Calculated properties

r²SCAN+rVV10 run on orthorhombic Ba2MnTe3 (space group Pnma, orthorhombic) finished: elastic stiffness C11 = 47.3 GPa, elastic stiffness C12 = 26.1 GPa, elastic stiffness C13 = 22.4 GPa, elastic stiffness C22 = 59.8 GPa, elastic stiffness C23 = 20.1 GPa, elastic stiffness C33 = 58.2 GPa
r2SCAN meta-GGA run on tetragonal Ta5Mo (space group P4/mmm, tetragonal) finished: computed electronic band gap = 0.0 eV
r²SCAN+rVV10 run on monoclinic CsInP (space group C2/m, monoclinic) finished: average volume per atom = 33 Å3/atom
r2SCAN meta-GGA run on EuHfS3 (space group Pnma) finished: EFG tensor eigenvalue V_zz for Eu = -7.44 ×10²¹ V/m², EFG asymmetry parameter η at the Eu site = 0.28, Eu NQCC (absolute value) = 163 MHz, highest nuclear quadrupole resonance frequency of europium = 48.0 MHz, EFG tensor eigenvalue V_zz for Hf = 5.80 ×10²¹ V/m², EFG asymmetry parameter η at the Hf site = 0.61
r2SCAN meta-GGA run on InGa3Sn3 (space group R-3) finished: CIELAB lightness = 93, CIELAB a* = 0.00, CIE 1976 b* coordinate = 0.00, C*_ab = 1
r²SCAN+rVV10 run on triclinic C14H16CoN6O4S2 (space group P-1, triclinic) finished: elastic stiffness C24 = -1.3 GPa, elastic stiffness C25 = 2.1 GPa, elastic stiffness C26 = -1.6 GPa, elastic stiffness C34 = 4.2 GPa, elastic stiffness C35 = -0.5 GPa, elastic stiffness C36 = 2.8 GPa
r2SCAN meta-GGA run on cubic Ti3Pt (space group Pm-3n, cubic) finished: J_s = 0.088 T, Fermi-level spin polarization = 3 %
r2SCAN meta-GGA run on cubic MgHfCoRh (space group F-43m, cubic) finished: free-carrier plasma energy without interband screening = 4.02 eV, lowest plasmon frequency = 14.74 eV, solar absorptance at zero transmittance = 46 %, light transmittance τ_v of a 10 nm layer = 27 %, average imaginary part of the interband relative permittivity (800–2500 nm) = 26